oxygen vacancy in amorphous indium–gallium oxide (In:Ga atomic ratio 1:1), 180-atom cell, configuration 6
functional: HSE06 (relaxed in HSE06)
remark: a learned potential made the glass; not checked against measurements
macroscopic migration barrier, highest saddle on the easiest long-range path minus deepest-site energy, q = +2: 1.49 eV

interstitial hydrogen in amorphous InGaZnO4, 168-atom cell, configuration 6
functional: r2SCAN
remark: a learned potential made the glass; the activation energy is too high, to judge by measurements
macroscopic migration barrier, highest saddle on the easiest long-range path minus deepest-site energy, q = +1: 1.43 eV

interstitial H in amorphous Ga-Zn oxide (Ga:Zn = 1:5), 150-atom sample no. 1
functional: HISS
remark: a learned potential made the glass; the activation energy is too high, to judge by measurements; the highest saddle's energy is only estimated
macroscopic migration barrier, highest saddle on the easiest long-range path minus deepest-site energy, q = +1: 1.52 eV

H_i in a-In-Ga-O (In:Ga = 2:1), 180-atom cell, configuration 6
functional: DD-PBE0
remark: a learned potential made the glass; the activation energy is too high, to judge by measurements
macroscopic migration barrier, highest saddle on the easiest long-range path minus deepest-site energy, q = +1: 1.49 eV

oxygen vacancy in amorphous gallium–zinc oxide (Ga:Zn atomic ratio 5:1), 174-atom cell, configuration 1
functional: HISS
remark: a learned potential made the glass; not checked against measurements; corrected for the glass's own relaxation; a lower path may be missing
macroscopic migration barrier, highest saddle on the easiest long-range path minus deepest-site energy, q = +2: 2.18 eV

interstitial hydrogen in amorphous In2O3, 180-atom cell, configuration 3
functional: DD-PBE0
remark: a learned potential made the glass; the activation energy is too high, to judge by measurements
macroscopic migration barrier, highest saddle on the easiest long-range path minus deepest-site energy, q = +1: 1.42 eV

O vacancy in amorphous In–Ga–Zn–O with a cation ratio In:Ga:Zn of 2:1:1, 171-atom cell, configuration 1
functional: HSE06
remark: a learned potential made the glass; not checked against measurements; corrected for the glass's own relaxation
macroscopic migration barrier, highest saddle on the easiest long-range path minus deepest-site energy, q = +2: 1.50 eV

H_i in a-In-Zn-O (In:Zn = 1:1), 162-atom cell, configuration 3
functional: r2SCAN
remark: a learned potential made the glass; the activation energy is too high, to judge by measurements
macroscopic migration barrier, highest saddle on the easiest long-range path minus deepest-site energy, q = +1: 1.14 eV

H_i in a-In-Ga-Zn-O (In:Ga:Zn = 2:3:1), 174-atom cell, configuration 5
functional: r2SCAN
remark: a learned potential made the glass; the activation energy is too high, to judge by measurements
macroscopic migration barrier, highest saddle on the easiest long-range path minus deepest-site energy, q = +1: 1.61 eV

H_i in a-In-Zn-O (In:Zn = 2:1), 168-atom cell, configuration 6
functional: HSE06
remark: a learned potential made the glass; the activation energy is too high, to judge by measurements
macroscopic migration barrier, highest saddle on the easiest long-range path minus deepest-site energy, q = +1: 1.11 eV

an O vacancy in amorphous In-Ga-Zn oxide (In:Ga:Zn = 1:3:2), 168-atom sample no. 1
functional: HSE06
remark: a learned potential made the glass; not checked against measurements; corrected for the glass's own relaxation
macroscopic migration barrier, highest saddle on the easiest long-range path minus deepest-site energy, q = +2: 1.71 eV

H_i in a-In-Zn-O (In:Zn = 5:1), 174-atom cell, configuration 1
functional: HSE06 (relaxed in HSE06)
remark: a learned potential made the glass; the activation energy is too high, to judge by measurements
macroscopic migration barrier, highest saddle on the easiest long-range path minus deepest-site energy, q = +1: 1.16 eV

H_i in a-In-Ga-Zn-O (In:Ga:Zn = 1:4:1), 174-atom cell, configuration 2
functional: HISS
remark: a learned potential made the glass; the activation energy is too high, to judge by measurements
macroscopic migration barrier, highest saddle on the easiest long-range path minus deepest-site energy, q = +1: 1.65 eV

H_i in a-In-Ga-Zn-O (In:Ga:Zn = 1:1:2), 162-atom cell, configuration 3
functional: DD-PBE0
remark: a learned potential made the glass; the activation energy is too high, to judge by measurements
macroscopic migration barrier, highest saddle on the easiest long-range path minus deepest-site energy, q = +1: 1.08 eV

H_i in a-In-Ga-Zn-O (In:Ga:Zn = 3:2:1), 174-atom cell, configuration 3
functional: HSE06 (relaxed in HSE06)
remark: a learned potential made the glass; the activation energy is too high, to judge by measurements
macroscopic migration barrier, highest saddle on the easiest long-range path minus deepest-site energy, q = +1: 1.48 eV

H_i in a-In-Ga-Zn-O (In:Ga:Zn = 1:1:4), 156-atom cell, configuration 4
functional: r2SCAN
remark: a learned potential made the glass; the activation energy is too high, to judge by measurements
macroscopic migration barrier, highest saddle on the easiest long-range path minus deepest-site energy, q = +1: 1.03 eV

O vacancy in amorphous In–Ga–Zn–O with a cation ratio In:Ga:Zn of 4:1:1, 174-atom cell, configuration 5
functional: HSE06
remark: a learned potential made the glass; not checked against measurements; the highest saddle's energy is only estimated; a lower path may be missing
macroscopic migration barrier, highest saddle on the easiest long-range path minus deepest-site energy, q = +2: 1.65 eV

interstitial H in amorphous In-Ga-Zn oxide (In:Ga:Zn = 3:1:1), 168-atom sample no. 2
functional: r2SCAN
remark: a learned potential made the glass; the activation energy is too high, to judge by measurements
macroscopic migration barrier, highest saddle on the easiest long-range path minus deepest-site energy, q = +1: 1.45 eV

an O vacancy in amorphous In-Ga-Zn oxide (In:Ga:Zn = 1:2:1), 171-atom sample no. 7
functional: HSE06
remark: a learned potential made the glass; not checked against measurements
macroscopic migration barrier, highest saddle on the easiest long-range path minus deepest-site energy, q = +2: 1.87 eV

oxygen vacancy in amorphous indium–zinc oxide (In:Zn atomic ratio 1:2), 156-atom cell, configuration 7
functional: HSE06
remark: a learned potential made the glass; not checked against measurements; the highest saddle's energy is only estimated
macroscopic migration barrier, highest saddle on the easiest long-range path minus deepest-site energy, q = +2: 1.22 eV

oxygen vacancy in amorphous gallium–zinc oxide (Ga:Zn atomic ratio 1:2), 156-atom cell, configuration 2
functional: r2SCAN
remark: a learned potential made the glass; not checked against measurements; corrected for the glass's own relaxation
macroscopic migration barrier, highest saddle on the easiest long-range path minus deepest-site energy, q = +2: 1.72 eV

oxygen vacancy in amorphous indium–zinc oxide (In:Zn atomic ratio 1:5), sample average
functional: r2SCAN
remark: a learned potential made the glass; not checked against measurements
macroscopic migration barrier, highest saddle on the easiest long-range path minus deepest-site energy, q = +2: 1.24 eV